Computed values

HgTe2Zn [P3m1, trigonal] / SevenNet-l3i5 (machine-learned potential) / cell volume per atom 33 Å3/atom